{"formula": "a-InGaZnO4 (cooling rate 270 K/ps)", "case": "O atom (bonded to 2 Ga and 1 Zn; 3.28 Å from the defect) at interstitial H (charge +1; as a hydroxyl; nearest metals Ga at 2.3 Å, Zn at 2.5 Å, Zn at 2.7 Å, In at 2.8 Å and In at 3.5 Å)", "xc": "r2SCAN", "remark": "not checked against measurements; a learned potential made the glass; includes a lasting rearrangement of the glass; without the cell's charged background, about 0.2 eV higher per unit of positive charge; with the core hole its sign may differ", "initial-state O 1s binding energy relative to the average for oxygen in the defect-free film [eV]": 0.04, "initial-state chemical shift of the O 1s XPS binding energy from the same atom's defect-free value [eV]": -0.18}